compound, system, theory, result
first intermediate in Si–N bond rupture by aqueous HF2⁻ attack on a Si(NH2)3–NHBH2 cluster representing SiBN, "3 further explicit waters, etchant at 1 mol/L, associative path; at this point: adduct", ωB97M-V/SMD//B3LYP-D4, WBI(Si–N_leaving) 0.65; IAO charge on the central Si atom 1.79 e; IAO partial charge of the leaving nitrogen atom -0.94 e; WBI of the newly formed Si–F bond 0.48
third transition state in the aqueous cleavage of the Si-N bond of Si(OH)3-N(SiH3)2 (a cluster model of silicon nitride) by F⁻ with NH4⁺, "3 further explicit waters, etchant at 1 mol/L, its parts already together, associative path; at this point: Si-N breaks and H transfer", ωB97M-V/SMD//B3LYP-D4, WBI(Si–N_leaving) 0.21; IAO charge on the central Si atom 1.93 e; IAO partial charge of the leaving nitrogen atom -1.13 e
fourth intermediate in the aqueous cleavage of the Si-N bond of Si(NH2)2F-NHSiH3 (a cluster model of silicon nitride) by water (helped by H2SO4), "3 further explicit waters, etchant at 1 mol/L, its parts already together, associative path; at this point: adduct", ωB97M-V/SMD//B3LYP-D4, WBI(Si–N_leaving) 0.68; IAO charge on the central Si atom 1.79 e; IAO partial charge of the leaving nitrogen atom -1.19 e